Computed values

* gas-phase dissociative ionization e⁻ + W(CO)5(SMe2) → W(CO)4(SMe2) + CO⁺ + 2 e⁻: ωB97M-V//ωB97X-D3(BJ) (remark: not checked against measurements) thermochemical threshold at 0 K 15.95 eV
* amorphous oxide of In and Ga in the atomic ratio 1:2, O atom (bonded to 1 In and 2 Ga; to 2 In and 2 Ga without the defect; 3.12 Å from the defect) at interstitial H (charge +1; as a hydroxyl; nearest metals Ga at 2.3 Å, In at 2.7 Å, Ga at 3.1 Å, In at 3.3 Å and Ga at 3.3 Å): r²SCAN (remark: not checked against measurements; a learned potential made the glass; without the cell's charged background, about 0.2 eV higher per unit of positive charge; with the core hole its sign may differ) initial-state O 1s core-level shift (CLS) from the mean O binding energy in the defect-free film 0.23 eV, initial-state oxygen 1s core-electron binding energy minus that of the same atom without the defect 0.12 eV
* ferroelectric orthorhombic hafnia, (La_{Hf}–C_{O}) defect complex, in its lowest form at each charge: HSE (remark: the supercell may bias an open shell's anisotropy; a charge isn't stable at this strain; not checked against measurements) CTL (+1/0) referenced to the valence band edge, +2% in-plane biaxial strain on (001) 3.577 eV, defect level E(+1/0) − E_v, uniaxially stressed along [100] to +1% strain 3.361 eV
* GaF3(01-12) (5-fold-coordinated site), ligand transfer F* + HI → I* + HF, which hands I to a top Ga atom (originally bonded to 5 F), 2.01 nm² cell: r2SCAN+rVV10 (remark: this method missed its lab check on barriers; a barrierless path may exist; a lower path may exist; the saddle may be that of another motion) activation energy from the adsorbed state 0.84 eV, E_TS − E_separated reactants -0.15 eV, reverse activation energy from the adsorbed products 0.07 eV
* bixbyite indium(III) oxide (Ia-3), (H_{i}–C_{O}) defect complex, net spin 0 μB at charge +3 and 1 μB at charge +2, in a metastable form at charge +3: HISS (remark: it has rearranged away from the named sites; one charge is never the lowest (negative U); such values missed their lab check) reorganisation energy λ for q = +3, starting at the q = +2 equilibrium geometry 1.38 eV, mean number of phonons emitted (Huang–Rhys factor) on relaxing in charge state +3 from the charge +2 geometry 54, effective vibrational quantum ħΩ at charge +3 along the generalized coordinate Q between charge states +3 and +2 23 meV, reorganisation energy λ for q = +2, starting at the q = +3 equilibrium geometry 1.43 eV, mean number of phonons emitted (Huang–Rhys factor) on relaxing in charge state +2 from the charge +3 geometry 45, effective vibrational quantum ħΩ at charge +2 along the generalized coordinate Q between charge states +3 and +2 29 meV
* near-interface Si dangling bond (back-bonds: 2 Si, 1 O) + H, Hf0.5Zr0.5O2/SiO2/Si(001), 0.5 Å into the Si from interface 4, the lower (001) face of Si against SiO2: HSE (remark: one site in one model; shallow levels aren't counted; a lower structure may be missing) stable charge q for E_V ≤ E_F ≤ E_C of Si 0.00 e
* InGaZnO4 (IGZO) (P2/m), Os_{Ga} defect, Ga and Zn ordered in rows, charge 0, spin 3/2, about Cs symmetry, nucleus: O with 2 Ga at 1.87 to 2.14 Å and 2 Zn at 1.98 Å, 3.63 Å from the atom with the most spin: DD-PBE0 on HSE06 geometries isotropic ¹⁷O hyperfine constant A_iso -6.63 MHz, axial component of the ¹⁷O hyperfine tensor, (A∥ − A_iso)/2 -0.83 MHz, ¹⁷O NQCC -2.47 MHz, net spin within the atom's Voronoi cell 0.017 electrons
* hydroxylated (101) face of α-cristobalite SiO2 with 4.9 OH nm⁻² present as single silanols, band of the O-H stretch of weakly hydrogen-bonded OH bonded to Si (one mode per cell) at the reacting site before the step O-SiMe3* + ZnEt2 → O-ZnEt* + SiMe3Et (earlier: SiMe3(NMe2) binds at O-H and loses NMe2 as HNMe2), 1.6 nm² cell: GGA-PBEsol (remark: not checked against measurements) IR intensity per cell with the field normal to the surface 0.6 km/mol
* Zn at the Σ11 (113)[1-10] STGB in fcc Al, substituting for Al, 7.56 solute atoms per nm²: r²SCAN nearest-neighbour Zn–Al spacing (minimum) 2.61 Å, smallest distance between two Zn atoms 2.82 Å, change in grain boundary normal expansion with respect to the clean boundary -0.01 Å
* wurtzite-type Al0.75Sc0.25N with calcium substituted on 2.08% and silicon on 2.08% of the cation sites, stress-free, one quasi-random Al34Sc12SiCaN48 cell, uniform polarization reversal through the layered hexagonal structure: GGA-PBEsol (remark: the same calculation in r2SCAN+rVV10 missed its lab check; real films switch at far lower fields) forward-switching intrinsic E_c, from the steepest gradient of the energy–polarization path 14.5 MV/cm, E_c,int from the path's maximum slope, backward direction 13.6 MV/cm
* aqueous-phase oxidation of Si(OH)2F-CH2SiH3 at its Si-C bond by ethaneperoxoic acid (cluster model of either SiC or SiCO), 3 further explicit waters, etchant at 1 mol/L, multistep oxidation: LC-ωPBE-D3(BJ)/SMD//B3LYP-D4 (remark: this method missed its lab check; the change with temperature is unreliable) decadic logarithm of the Eyring–Polanyi rate per bond in s⁻¹ at 80 °C with etchant at 1 mol dm⁻³ -14.9
* C diffusion along the coincidence interface of Ir(111) with TiN(001), matched at 16:11 surface cells, rotated by 4.3°, TiN strained by 3.6% and 0.3%: r²SCAN (remark: this method missed its lab check; an idealized interface) C_i migration barrier, [-101] direction 2.21 eV, C_i migration barrier, [1-21] direction 2.21 eV
* beta-gallium(III) oxide (C2/m), (Li_{i}–Ca_{Ga}) defect complex, in its lowest form at each charge: HSE (remark: the supercell may bias an open shell's anisotropy; not checked against measurements) minimum eigenvalue of the elastic dipole tensor P(q = +1), electron chemical potential at the VBM (positive for a defect that expands the host) 12.7 eV, intermediate principal value of the force dipole tensor (elastic dipole, positive for dilation of the crystal) in the +1 charge state, E_F at the valence band top 22.3 eV, P_max(q = +1, E_F = E_VBM), largest eigenvalue of the elastic dipole tensor (positive = expansion) 27.6 eV
* amorphous oxide of In and Ga in the atomic ratio 1:1, Ga atom (neighbours O at 1.79, 1.87, 1.87 and 2.00 Å; nearest metal In at 3.01 Å; 2.3 Å from the defect) at an O vacancy (charge +2; the missing O was bonded to 1 In and 3 Ga; nearest metals Ga at 2.2 Å, Ga at 2.3 Å, Ga at 2.3 Å, In at 2.7 Å and Ga at 3.0 Å): r2SCAN ΔSCF (remark: not checked against measurements; a learned potential made the glass; without the cell's charged background, about 0.2 eV higher per unit of positive charge) Ga 2p core-level shift (CLS) from the mean Ga binding energy in the pristine film 0.47 eV
* bare Ru(0001), band of the antisymmetric Ga-C stretch of CH3 bonded to Ga (one mode per cell) at the reacting site after the step GaMe3 → GaMe2* + Me*, 1.0 nm² cell: r2SCAN+rVV10 (remark: the product may have lower forms) average bond length for the stretching mode 1.990 Å, Cartesian spring constant between the bonded atoms along the internuclear axis 9.2 eV/Å²
* w-indium nitride, Pd_{i} defect: r²SCAN d_min(Pd–N), q = +1 2.00 Å